rev-vdW-DF2 gives the band of the Si-O stretch of OH bonded to Si (the higher in wavenumber of 2 such; one mode per cell) at the reacting site after the step O-Hf(C5H5)2Cl* + H2O → O-Hf(C5H5)2(OH)* + HCl (earlier: HfCp2Cl2 binds at O-H and loses Cl as HCl) on hydroxylated α-cristobalite SiO2(101) (single silanols, 4.9 OH/nm²) (1.6 nm² cell) (remark: such values missed their lab check in r2SCAN+rVV10; the product may have lower forms) an ω_harm of 958 cm⁻¹.
PBEsol ΔSCF on r2SCAN+rVV10 geometries predicts that a C atom (in CH3O; bonded to 3 H and O) of reacted MeOH (split into CH3O (on Zr) and H (on O)) on ZrO2(001) (monoclinic, clean surface) (coverage 0.93 per nm²) (remark: its lab check passed, but had no case like this; the surface is metastable, as it has a lower form; other products may be lower) has a C 1s binding energy (referenced to the vacuum level of the adsorbate-free surface, calibrated to one measured line) of 291.64 eV.
r2SCAN+rVV10 with HSE06 band edges gives substitutional Nb on the Mg site in ordered Mg0.75Cd0.25Te (P-43m) (an ordered alloy) (remark: spin-orbit coupling matters here, and is left out; less sure for a partly filled d or f shell; the host's gap may be too narrow) a double donor level (+/2+) above Ev of 0.40 eV, a double donor level (+/2+) below Ec of 2.35 eV, a donor level (0/+) above Ev of 1.98 eV and a donor level (0/+) below Ec of 0.78 eV.
r²SCAN gives an O atom (bonded to 1 In and 3 Zn; 3.68 Å from the defect) at an O vacancy (charge 0; the missing O was bonded to 4 Zn; nearest metals Zn at 1.7 Å, Zn at 1.8 Å, Zn at 1.9 Å, Zn at 2.1 Å and Zn at 3.2 Å) in a-In-Zn-O (cation ratio In:Zn = 1:5) (remark: not checked against measurements; a learned potential made the glass; it may ionize in a larger cell; with the core hole its sign may differ) an initial-state oxygen 1s core-electron binding energy minus its mean value in the film without defects of 0.07 eV and an initial-state oxygen 1s core-electron binding energy minus that of the same atom without the defect of -0.01 eV.